r²SCAN+rVV10 run on organosilicate glass (SiCOH) with 25% of its bridges as Si-CH2-Si (Si32C16O48H32 model), reaction Si-O + NH3 → Si-NH2 + H-O of one molecule with one Si-O bond, at one 1.64 Å bond picked as typical, with the attacked Si bonded to 2 O and 2 C, and the leaving O to 2 Si at an angle of 131° to the bond (remark: this method missed its lab check on reaction energies; the glass is a bond-switching model; other bonds change too) finished: Gibbs free energy of reaction at 25 °C with each gas at 1 bar = 2.00 eV, Gibbs free energy of reaction at 400 °C with each gas at 1 bar = 2.64 eV, Gibbs free energy of reaction at 900 °C with each gas at 1 bar = 3.43 eV
r²SCAN+rVV10 run on amorphous phase of Zr2Al2O7, reaction Al-O + NH3 → Al-NH2 + H-O of one molecule with one Al-O bond, at one 1.78 Å bond picked as typical, with the attacked Al bonded to 5 O, and the leaving O to 2 Al and 1 Zr at angles of 95° and 136° to the bond (remark: this method missed its lab check on reaction energies; a learned potential made the glass; other bonds change too; the search is unsure in glasses with a metal; the attacked bond doesn't fully break; includes a lasting rearrangement of the glass) finished: Gibbs free energy of reaction at 25 °C with each gas at 1 bar = 2.09 eV, Gibbs free energy of reaction at 400 °C with each gas at 1 bar = 2.79 eV, Gibbs free energy of reaction at 900 °C with each gas at 1 bar = 3.69 eV
r²SCAN+rVV10 run on amorphous phase of Zn2SiO4, reaction Si-O + H2O → Si-OH + H-O of one molecule with one Si-O bond, at one 1.6 Å bond picked for a low transition state, with the attacked Si bonded to 4 O, and the leaving O to 1 Si and 1 Zn at an angle of 109° to the bond (remark: this method missed its lab check on reaction energies; a learned potential made the glass; other bonds change too; the search is unsure in glasses with a metal) finished: Gibbs free energy of reaction at 25 °C with each gas at 1 bar = -0.24 eV, Gibbs free energy of reaction at 400 °C with each gas at 1 bar = 0.39 eV, Gibbs free energy of reaction at 900 °C with each gas at 1 bar = 1.18 eV
r²SCAN+rVV10 run on amorphous phase of La2Si2O7, reaction La-O + H2O → La-OH + H-O of one molecule with one La-O bond, at one 2.43 Å bond picked as typical, with the attacked La bonded to 8 O, and the leaving O to 1 Si and 2 La at angles of 108° and 157° to the bond (remark: this method missed its lab check on reaction energies; a learned potential made the glass; other bonds change too; the search is unsure in glasses with a metal) finished: Gibbs free energy of reaction at 25 °C with each gas at 1 bar = 0.16 eV, Gibbs free energy of reaction at 400 °C with each gas at 1 bar = 0.78 eV, Gibbs free energy of reaction at 900 °C with each gas at 1 bar = 1.55 eV
r²SCAN+rVV10 run on amorphous carbon-doped silicon oxide (SiCOH) with a methyl/Si molar ratio of two thirds (represented by Si27C18O45H54), reaction Si-CH3 + H2O → Si-OH + CH4 of one molecule with one Si-CH3 bond, at one 1.84 Å bond picked as typical, with the attacked Si bonded to 3 O and 1 C, and the leaving C to 3 H and 1 Si at angles of 109°, 110° and 113° to the bond (remark: this method missed its lab check on reaction energies; the glass is a bond-switching model) finished: ΔG_rxn (25 °C, gas-phase byproduct, each gas at 1 bar) = -1.12 eV, ΔG_rxn (400 °C, gas-phase byproduct, each gas at 1 bar) = -1.05 eV, ΔG_rxn (900 °C, gas-phase byproduct, each gas at 1 bar) = -0.95 eV
r²SCAN+rVV10 run on non-crystalline SiBCN with 8 atom % H (represented by Si28B24N54C8H10), reaction Si-N + H2 → Si-H + H-N of one molecule with one Si-N bond, at one 1.74 Å bond picked as typical, with the attacked Si bonded to 4 N, and the leaving N to 1 B and 2 Si at angles of 116° and 121° to the bond (remark: this method missed its lab check on reaction energies; the glass is a bond-switching model; other bonds change too; this glass's gap and easiest reactions may be those of defects; the attacked bond doesn't fully break) finished: Gibbs free energy of reaction at 25 °C with each gas at 1 bar = 2.09 eV, Gibbs free energy of reaction at 400 °C with each gas at 1 bar = 2.61 eV, Gibbs free energy of reaction at 900 °C with each gas at 1 bar = 3.31 eV
r²SCAN+rVV10 run on densified amorphous SiO2, reaction Si-O + HF → Si-F + H-O of one molecule with one Si-O bond, at one 1.63 Å bond picked as typical, with the attacked Si bonded to 4 O, and the leaving O to 2 Si at an angle of 131° to the bond (remark: this method missed its lab check on reaction energies; the glass is a bond-switching model) finished: Gibbs free energy of reaction at 25 °C with each gas at 1 bar = 0.83 eV, Gibbs free energy of reaction at 400 °C with each gas at 1 bar = 1.38 eV, Gibbs free energy of reaction at 900 °C with each gas at 1 bar = 2.08 eV
r²SCAN+rVV10 run on silicon (amorphous, hydrogenated, 10 at.% H, cell formula H12Si108), reaction Si-H + HF → Si-F + H2 of one molecule with one Si-H bond, at one 1.49 Å bond picked for a low transition state, with the attacked Si bonded to H at 1.49, H at 1.49, Si at 2.30 and Si at 2.30 Å, and the leaving H to Si at 1.49 Å, the 2nd of 2 such (remark: this method missed its lab check on reaction energies; a learned potential made the glass; some cells of the glass have a lower form) finished: ΔG_rxn (25 °C, gas-phase byproduct, each gas at 1 bar) = -1.06 eV, ΔG_rxn (400 °C, gas-phase byproduct, each gas at 1 bar) = -0.98 eV, ΔG_rxn (900 °C, gas-phase byproduct, each gas at 1 bar) = -0.90 eV
r²SCAN+rVV10 run on a-SiC:H with 42 at.% H (modeled as Si40C44H60), reaction Si-Si + HCl → Si-Cl + H-Si of one molecule with one Si-Si bond, at one 2.28 Å bond picked for a low transition state, with the attacked Si bonded to 2 C and 2 Si, and the leaving Si to 3 C and 1 Si at angles of 103°, 112° and 117° to the bond (remark: this method missed its lab check on reaction energies; the glass is a bond-switching model; other bonds change too) finished: Gibbs free energy of reaction at 25 °C with each gas at 1 bar = 1.39 eV, Gibbs free energy of reaction at 400 °C with each gas at 1 bar = 1.96 eV, Gibbs free energy of reaction at 900 °C with each gas at 1 bar = 2.69 eV